Calculated properties

Task: estimate the harmonic transition-state theory on r²SCAN+rVV10//rev-vdW-DF2 result for the reaction Mo(CH2CHCH2)Cp(CO)2* → Mo(CH2CCH2)Cp(CO)2* + H* on Mo(321) precovered with 10.8 NH per nm² (1.67 nm² cell) (remark: the same calculation in rev-vdW-DF2 missed its lab check on clean surfaces' barriers; an adsorbed state may be short-lived; it may split as it lands; may be too fast, as any rise to the separated fragments isn't counted).
Answer: log10 k_fwd (s⁻¹) at 200 °C 1.6, log10 k_fwd (s⁻¹) at 300 °C 3.5 and log10 k_fwd (s⁻¹) at 400 °C 4.8

Q: What does harmonic transition-state theory on r²SCAN+rVV10//rev-vdW-DF2 give for the reaction Rh(EtCp)(chd)* → Rh(EtCp)* + chd* on Rh(211) precovered with 1.1 (EtCp) per nm² (1.78 nm² cell, chd: 1,3-cyclohexadiene) (remark: the same calculation in rev-vdW-DF2 missed its lab check on clean surfaces' barriers; an adsorbate's ring lies on the surface, and has nearly left its metal; DFT didn't follow the whole path; the slab's lower magnetic state isn't used; may be too fast, as any rise to the separated fragments isn't counted)?
A: The log10 k_fwd (s⁻¹) at 200 °C is 11.0, the log10 k_fwd (s⁻¹) at 300 °C is 11.5 and the log10 k_fwd (s⁻¹) at 400 °C is 11.8.

Q: What does harmonic transition-state theory on optB88-vdW//rev-vdW-DF2 give for breakdown of Ru(CO)4* into Ru(CO)3* and CO* on an Ru(0001) surface carrying a preadsorbed O layer of 5.9 atoms per nm² (1.02 nm² cell) (remark: the same calculation in rev-vdW-DF2 missed its lab check on clean surfaces' barriers; the layer rearranges into a higher form than its reference, and a lower one may exist; may be too fast, as any rise to the separated fragments isn't counted)?
A: The log10 k_fwd (s⁻¹) at 200 °C is 10.5, the log10 k_fwd (s⁻¹) at 300 °C is 10.9, the log10 k_fwd (s⁻¹) at 400 °C is 11.1 and the decadic logarithm of the reactive sticking coefficient at 300 °C in the absence of blocking by the layer is 0.0.

Task: estimate the harmonic transition-state theory on r²SCAN+rVV10//rev-vdW-DF2 result for the reaction SiBr2Cl* → SiBr2* + Cl* on Mo/Si-terminated tetragonal MoSi2(110) (remark: the same calculation in rev-vdW-DF2 missed its lab check on barriers; the saddle has no imaginary mode on a rigid slab).
Answer: log10 k_fwd (s⁻¹) at 200 °C 8.9, log10 k_fwd (s⁻¹) at 300 °C 9.5, log10 k_fwd (s⁻¹) at 400 °C 10.0 and common logarithm of the rate constant of the back reaction in s⁻¹ per site, at 300 °C and unit coverages 7.4

Q: What does harmonic transition-state theory on RPBE//rev-vdW-DF2 give for Cu(acac)2(ads) → Cu(acac)(ads) + acac(ads) on CH3CH(CH2)CH3-precovered θ-CuAl2(001), Al termination (2.7 CH3CH(CH2)CH3/nm²) (1.83 nm² cell, acac: acetylacetonate) (remark: the surface itself rearranges; the layer rearranges into a higher form than its reference, and a lower one may exist; it may split as it lands; the search may have missed a lower arrangement of the layer; may be too fast, as any rise to the separated fragments isn't counted)?
A: The log10 k_fwd (s⁻¹) at 200 °C is 10.4, the log10 k_fwd (s⁻¹) at 300 °C is 10.9 and the log10 k_fwd (s⁻¹) at 400 °C is 11.1.

Q: What does harmonic transition-state theory on rev-vdW-DF2 give for the decomposition of surface-bound CH3CH2OH to surface-bound CH2CH2OH and H on Ir(111) with 2.9 coadsorbed CH2CHCH2 per nm² (1.03 nm² cell) (remark: this method missed its lab check on clean surfaces' barriers)?
A: The log10 k_fwd (s⁻¹) at 200 °C is 3.3, the log10 k_fwd (s⁻¹) at 300 °C is 4.6, the log10 k_fwd (s⁻¹) at 400 °C is 5.6 and the common logarithm of the rate constant of the back reaction in s⁻¹ per site, at 300 °C and unit coverages is 5.2.

Task: estimate the harmonic transition-state theory on optB88-vdW//rev-vdW-DF2 result for the reaction cyclo[CH(SiI3)CHCHCHCH]* → (Cp)* + SiI3* on Ni/Si-terminated NiSi(010) (axes b < a < c) (remark: the same calculation in rev-vdW-DF2 missed its lab check on barriers).
Answer: log10 k_fwd (s⁻¹) at 200 °C 3.4, log10 k_fwd (s⁻¹) at 300 °C 5.2, log10 k_fwd (s⁻¹) at 400 °C 6.4 and log10 of the fraction of gas-phase collisions with the surface that lead to reaction at 300 °C 0.0

Q: What does harmonic transition-state theory on r²SCAN+rVV10//rev-vdW-DF2 give for TiBr4* → TiBr3* + Br* on Si-terminated C54-TiSi2(111) with preadsorbed N(CH3)2 at 3.7 nm⁻² (1.36 nm² cell) (remark: the same calculation in rev-vdW-DF2 missed its lab check on clean surfaces' barriers; an adsorbed state may be short-lived; the surface itself rearranges; the layer rearranges into a higher form than its reference, and a lower one may exist; the barrier may be far too high, as the top wasn't joined to the reactant; no saddle, as the path falls straight to the products; may be too fast, as any rise to the separated fragments isn't counted)?
A: The log10 k_fwd (s⁻¹) at 200 °C is -3.0, the log10 k_fwd (s⁻¹) at 300 °C is -0.4 and the log10 k_fwd (s⁻¹) at 400 °C is 1.4.

Task: estimate the harmonic transition-state theory on r²SCAN+rVV10//rev-vdW-DF2 result for the dissociation of adsorbed RuCl2(CO)3 into adsorbed RuCl(CO)3 and adsorbed Cl on the Al-terminated (100) surface of RuAl precovered with 3.7 Cl per nm² (1.07 nm² cell) (remark: the same calculation in rev-vdW-DF2 missed its lab check on clean surfaces' barriers; the barrier may be too high, as the path starts above the reactants' lowest state; the search may have missed a lower arrangement of the layer; may be too fast, as any rise to the separated fragments isn't counted).
Answer: log10 k_fwd (s⁻¹) at 200 °C 2.1, log10 k_fwd (s⁻¹) at 300 °C 3.9, log10 k_fwd (s⁻¹) at 400 °C 5.2 and decadic logarithm of the reactive sticking coefficient at 300 °C in the absence of blocking by the layer 0.0

Q: What does harmonic transition-state theory on rev-vdW-DF2 give for O atom transfer from adsorbed MoOI to the Si-terminated Mo5Si3(110) surface, leaving MoI* (remark: this method missed its lab check on barriers)?
A: The log10 k_fwd (s⁻¹) at 200 °C is 7.5, the log10 k_fwd (s⁻¹) at 300 °C is 8.4, the log10 k_fwd (s⁻¹) at 400 °C is 9.0 and the common logarithm of the rate constant of the back reaction in s⁻¹ per site, at 300 °C and unit coverages is 8.0.

Q: What does harmonic transition-state theory on rev-vdW-DF2 give for the reaction Zr(CH3O)* → Zr* + CH3O* on Si-terminated ZrSi2(021) (axes c < a < b) (remark: this method missed its lab check on barriers; a much lower path may exist)?
A: The log10 k_fwd (s⁻¹) at 200 °C is -6.4, the log10 k_fwd (s⁻¹) at 300 °C is -3.2, the log10 k_fwd (s⁻¹) at 400 °C is -1.0 and the common logarithm of the rate constant of the back reaction in s⁻¹ per site, at 300 °C and unit coverages is 1.8.

Task: estimate the harmonic transition-state theory on rev-vdW-DF2 result for the reaction Hf(NH3)F3* → Hf(NH3)F2* + F* on Hf/N-terminated HfN(100) (remark: this method missed its lab check on barriers).
Answer: log10 k_fwd (s⁻¹) at 200 °C 4.0, log10 k_fwd (s⁻¹) at 300 °C 5.4, log10 k_fwd (s⁻¹) at 400 °C 6.4 and common logarithm of the rate constant of the back reaction in s⁻¹ per site, at 300 °C and unit coverages 5.1